- CrIrSe (space group Cmcm): r²SCAN+D3(BJ) mass density 10.18 g/cm3, ⟨dNN⟩ 2.438 angstrom, a-axis lattice constant 3.697 angstrom, cell parameter along the b axis 15.07 angstrom, cell parameter along the c axis 3.787 angstrom, Se-site bond length averaged over the 4 nearest neighbours 2.533 angstrom
- CaSc3N (calcium scandium nitride) (space group Pm-3m): DFT-r2SCAN mass density 3.061 g/cm3, ⟨dNN⟩ 2.534 angstrom, a-axis lattice constant 4.680 angstrom, Ca-site bond length averaged over the 12 nearest neighbours 3.309 angstrom
- SrPbO3 (strontium lead oxide) (space group I4/mcm): DFT-HSE06 mass density 7.805 g/cm3, ⟨dNN⟩ 2.235 angstrom, a-axis lattice constant 5.838 angstrom, cell parameter along the c axis 8.561 angstrom, mean bond length at the Sr site for 8-fold coordination 2.762 angstrom; vs lab value: SrPbO3 (perovskite, Pnma): density = 7.828 g/cm³ (from unit-cell volume)
- AlIn3Si2S2 (space group C2): DFT-r2SCAN mass density 3.971 g/cm3, ⟨dNN⟩ 2.451 angstrom, a-axis lattice constant 13.26 angstrom, cell parameter along the b axis 5.926 angstrom, cell parameter along the c axis 5.788 angstrom, cell angle beta (conventional cell) 115.3 deg
- Rb3K3OS2 (space group Fmm2): DFT-r2SCAN mass density 2.884 g/cm3, ⟨dNN⟩ 2.726 angstrom, a-axis lattice constant 10.05 angstrom, cell parameter along the b axis 10.23 angstrom, cell parameter along the c axis 10.17 angstrom, S-site bond length averaged over the 12 nearest neighbours 3.589 angstrom
- ZrCr2SiC4 (space group P3m1): DFT-r2SCAN mass density 4.850 g/cm3, ⟨dNN⟩ 1.932 angstrom, a-axis lattice constant 3.266 angstrom, cell parameter along the c axis 10.06 angstrom, Zr-site bond length averaged over the 4 nearest neighbours 2.146 angstrom
- V3Mo3Al2C4 (vanadium molybdenum aluminum carbide) (space group P3m1): DFT-PBEsol mass density 6.516 g/cm3, ⟨dNN⟩ 2.160 angstrom, a-axis lattice constant 2.961 angstrom, cell parameter along the c axis 18.22 angstrom, V-site bond length averaged over the 3 nearest neighbours 1.984 angstrom
- K2NaRhI4Br2 (space group C2/m): DFT-r2SCAN mass density 3.826 g/cm3, ⟨dNN⟩ 2.780 angstrom, a-axis lattice constant 13.17 angstrom, cell parameter along the b axis 7.907 angstrom, cell parameter along the c axis 7.363 angstrom, cell angle beta (conventional cell) 99.27 deg
- Hf2V3Rh (space group R-3m): DFT-r2SCAN mass density 10.53 g/cm3, ⟨dNN⟩ 2.717 angstrom, a-axis lattice constant 5.132 angstrom, cell parameter along the c axis 12.71 angstrom, V-site bond length averaged over the 12 nearest neighbours 2.798 angstrom
- Ca2OTe (space group P4/nmm): DFT-r2SCAN mass density 4.025 g/cm3, ⟨dNN⟩ 2.512 angstrom, a-axis lattice constant 4.517 angstrom, cell parameter along the c axis 9.050 angstrom, mean first-shell distance at the Ca site 2.341 angstrom
- Ca2Zn2SeS3 (space group C2): DFT-r2SCAN mass density 3.470 g/cm3, ⟨dNN⟩ 2.451 angstrom, a-axis lattice constant 10.55 angstrom, cell parameter along the b axis 6.625 angstrom, cell parameter along the c axis 6.582 angstrom, cell angle beta (conventional cell) 126.6 deg
- Mg4NiGa intermetallic (space group I422): DFT-r2SCAN mass density 3.442 g/cm3, ⟨dNN⟩ 2.680 angstrom, a-axis lattice constant 6.594 angstrom, cell parameter along the c axis 5.007 angstrom, Ni-site bond length averaged over the 10 nearest neighbours 2.716 angstrom
- Ba2Sr2CuPdO4Se2 (space group I-4m2): DFT-r2SCAN mass density 5.958 g/cm3, ⟨dNN⟩ 2.433 angstrom, a-axis lattice constant 5.690 angstrom, cell parameter along the c axis 14.49 angstrom, mean bond length at the Cu site for 4-fold coordination 1.950 angstrom, mean bond length at the Pd site for 4-fold coordination 2.073 angstrom
- Ag2ZnSiS2Te2 (space group C2): DFT-HSE06 mass density 5.180 g/cm3, ⟨dNN⟩ 2.381 angstrom, a-axis lattice constant 13.69 angstrom, cell parameter along the b axis 5.699 angstrom, cell parameter along the c axis 5.620 angstrom, cell angle beta (conventional cell) 113.2 deg
- Ti2Al intermetallic (space group Cmcm): DFT-r2SCAN mass density 4.123 g/cm3, ⟨dNN⟩ 2.792 angstrom, a-axis lattice constant 3.866 angstrom, cell parameter along the b axis 12.70 angstrom, cell parameter along the c axis 4.027 angstrom, mean first-shell distance at the Ti site 2.938 angstrom
- LiCa2AsO (space group P4/mmm): DFT-r2SCAN mass density 3.299 g/cm3, ⟨dNN⟩ 2.375 angstrom, a-axis lattice constant 4.683 angstrom, cell parameter along the c axis 4.085 angstrom, As-site bond length averaged over the 12 nearest neighbours 3.175 angstrom